{"compound": "ZnInGaO4 (indium gallium zinc oxide)", "space_group": "R3m", "system": "manganese substitutional on indium, modeled as ordered, net defect charge +1 e, 2S = 3, defects at 1 × 10²⁶ m⁻³, scattering by free carriers omitted", "method": "HSE06 (partly with r2SCAN force constants) + T-matrix and Boltzmann transport", "remark": "the same calculation in r2SCAN missed its lab check on dopants that give free carriers; leaves out scattering by the defect's spin or reorientation; the change in the bonds probably reaches beyond the atoms calculated; the real, disordered material conducts heat much less well", "mean phonon-defect scattering rate at 0.5 THz (mass perturbation only) [ns⁻¹]": 0.0040, "mean phonon-defect scattering rate at 1 THz (mass perturbation only) [ns⁻¹]": 0.062, "mean phonon-defect scattering rate at 1.5 THz (mass perturbation only) [ns⁻¹]": 0.32, "mean phonon-defect scattering rate at 2 THz (mass perturbation only) [ns⁻¹]": 0.77, "mean phonon-defect scattering rate at 3 THz (mass perturbation only) [ns⁻¹]": 11, "mean phonon-defect scattering rate at 4 THz (mass perturbation only) [ns⁻¹]": 13}